Calculated properties

When Sn2GeSiO8 in Cmm2 is calculated with LDA, the reciprocal of the direction-averaged inverse hole effective mass is 1.478 m0.
We ran GFN1-xTB (tight binding) on β-Si3N4 in P63/m (+2% biaxial strain in the (10-10) plane) and found that its reciprocal of the direction-averaged inverse hole effective mass is 1.656 m0, its strain energy per atom is 9.508 meV per atom and its average in-plane stress (σxx + σyy)/2 (tensile > 0) is 6.599 GPa.
We ran GLLB-SC on NaLiNb2O6 in R3 (at 2 GPa) and found that its reciprocal of the direction-averaged inverse hole effective mass is 2.950 m0.
We ran LDA on ScNbO4 in P-4m2 (at 4 GPa) and found that its reciprocal of the direction-averaged inverse hole effective mass is 1.188 m0.
We ran PBE on tetragonal WO₃ in P4/ncc, no. 130 (remark: doubtful) and found that its reciprocal of the direction-averaged inverse hole effective mass is 2.337 m0.
We ran LDA on Ge4SSe3 in Pm (-2.4% biaxial strain in the (001) plane, other dimensions held) (remark: doubtful: the gap is so narrow that the bands may be inverted) and found that its reciprocal of the direction-averaged inverse hole effective mass is 0.285 m0.
When InGaAl₄Sb₆ in P3m1, no. 156 is calculated with PBEsol (remark: doubtful: the gap is so narrow that the bands may be inverted), the reciprocal of the direction-averaged inverse hole effective mass is 0.128 m0.
When B1 MgS ((001) plane strained biaxially by -1%) is calculated with LDA, the reciprocal of the direction-averaged inverse hole effective mass is 0.482 m0, the strain energy per atom is 2.056 meV per atom and the average in-plane stress (σxx + σyy)/2 (tensile > 0) is -1.979 GPa.
When Mg2SiO4 in Fd-3m (-2% biaxial strain in the (001) plane) is calculated with PBEsol (remark: doubtful), the reciprocal of the direction-averaged inverse hole effective mass is 5.179 m0.
When Sc2InAlN4 in C2/m (+1.6% uniaxial strain along [100]) is calculated with PBEsol (remark: doubtful: the k-points may have missed a band edge, or a crossing of bands), the reciprocal of the direction-averaged inverse hole effective mass is 0.636 m0.
We ran PBEsol on cubic spinel ZnIn₂O₄ (uniaxial strain ε = -1% along [110]) (remark: doubtful) and found that its reciprocal of the direction-averaged inverse hole effective mass is 1.566 m0.
When Li₂VNbO₆ in Amm2, no. 38 is calculated with AM05 (remark: doubtful), the reciprocal of the direction-averaged inverse hole effective mass is 3.061 m0.
We ran PBE+D3(BJ) on Sn2Pt2S7Se in Cm (+3% uniaxial strain along [100]) and found that its reciprocal of the direction-averaged inverse hole effective mass is 0.661 m0, its strain energy per atom is 1.125 meV per atom and its uniaxial tensile stress (negative in compression) is 0.603 GPa.
We ran PBE on BaPbSn₂O₆ in P4/mmm, no. 123 (remark: doubtful) and found that its reciprocal of the direction-averaged inverse hole effective mass is 1.528 m0.
We ran PBE on chalcopyrite NaPN₂ in I-42d, no. 122 (remark: doubtful) and found that its reciprocal of the direction-averaged inverse hole effective mass is 1.520 m0.
When WMoS4 in P-6m2 is calculated with LDA, the reciprocal of the direction-averaged inverse hole effective mass is 0.682 m0.
We ran r2SCAN+D3(BJ) on ordered In₀.₅Ga₀.₅N in Cm, no. 8 (under uniaxial strain of -4.5% in the [001] direction, other dimensions fixed) and found that its reciprocal of the direction-averaged inverse hole effective mass is 0.303 m0.
When WMoTe4 in P-6m2 is calculated with PBEsol (remark: doubtful), the reciprocal of the direction-averaged inverse hole effective mass is 0.506 m0.
We ran PBE on YPb2TaO6 in P4/mmm (remark: doubtful) and found that its reciprocal of the direction-averaged inverse hole effective mass is 0.737 m0.
We ran SCAN on Sr₂ZrTiO₆ in Fm-3m, no. 225 and found that its reciprocal of the direction-averaged inverse hole effective mass is 1.266 m0.
When Ga₄Al₄P₃As₅ in Pm, no. 6 (uniaxial strain ε = -0.8% along [010]) is calculated with PBEsol, the reciprocal of the direction-averaged inverse hole effective mass is 0.231 m0, the strain energy per atom is 0.524 meV per atom and the uniaxial tensile stress (negative in compression) is -0.963 GPa.
We ran GLLB-SC on ZnSe in P3m1, no. 156 and found that its reciprocal of the direction-averaged inverse hole effective mass is 0.282 m0. In experiments on ZnSe (F-43m), the hole mass is 0.6 m_e (density-of-states).
When beta-quartz SiO₂ (uniaxial strain ε = +1.5% along [1-100]) is calculated with PBEsol (remark: doubtful), the reciprocal of the direction-averaged inverse hole effective mass is 2.475 m0.
We ran PBEsol on ordered Mg₀.₇₅Cd₀.₂₅O in Pm-3m, no. 221 ((001) plane strained biaxially by +1%) (remark: doubtful) and found that its reciprocal of the direction-averaged inverse hole effective mass is 0.607 m0.
When NaLaO₂ in R-3m, no. 166 is calculated with LDA, the reciprocal of the direction-averaged inverse hole effective mass is 1.184 m0.
When TlO₄Cl in F-43m, no. 216 ((110) plane strained biaxially by +0.75%) is calculated with LDA (remark: doubtful), the reciprocal of the direction-averaged inverse hole effective mass is 2.340 m0.
When β-Y₂Si₂O₇ in C2/m, no. 12 ((100) plane strained biaxially by +0.8%) is calculated with PBE, the reciprocal of the direction-averaged inverse hole effective mass is 2.916 m0, the strain energy per atom is 0.890 meV per atom and the average in-plane stress (σxx + σyy)/2 (tensile > 0) is 1.547 GPa.
When GaInY₂N₄ in P2/m, no. 10 is calculated with PBEsol (remark: doubtful), the reciprocal of the direction-averaged inverse hole effective mass is 0.777 m0.
We ran PBEsol on InGa₂P₃ in C222₁, no. 20 (in the unit cell of InGa₂As₃) and found that its reciprocal of the direction-averaged inverse hole effective mass is 0.098 m0.
We ran PBE+U+D3 on CuLaC₂O₆ in R-3, no. 148 (remark: doubtful) and found that its reciprocal of the direction-averaged inverse hole effective mass is 4.697 m0.
We ran PBE on Mg₆CdZnSe₈ in C2/m, no. 12 (remark: doubtful) and found that its reciprocal of the direction-averaged inverse hole effective mass is 0.661 m0.
We ran TASK on Cd2WMoO8 in P2 (+2.4% uniaxial strain along [001]) (remark: doubtful) and found that its reciprocal of the direction-averaged inverse hole effective mass is 1.718 m0.